Computed values

A pair made of N at an interstitial site and C-site S (Nᵢ–S(C)) in 4H-SiC (4H polytype, charge 0, spin 1/2, on the hexagonal site of C, about C1 symmetry, nucleus: C with 4 Si at 1.88 to 1.89 Å, 3.58 Å from the atom with the most spin) was studied in DD-PBE0 on HSE06 geometries (remark: this charge is never the stable one), where its ¹³C Fermi contact term a equals 28.6 MHz, its b(¹³C) (where A∥ = a + 2b) equals 0.17 MHz and its ∫(ρ↑ − ρ↓) dV over the atom's Voronoi cell equals 0.005 electrons.

Mn on C's site in diamond (C) (charge +1, spin 1, about C3v symmetry, nucleus: C with 3 C at 1.51 Å and 1 Mn at 1.77 Å, 1.77 Å from the atom with the most spin, mean of 4 alike) was studied in DD-PBE0 on HSE06 geometries, where its ¹³C Fermi contact term a equals -19.1 MHz, its b(¹³C) (where A∥ = a + 2b) equals -1.76 MHz and its ∫(ρ↑ − ρ↓) dV over the atom's Voronoi cell equals -0.059 electrons.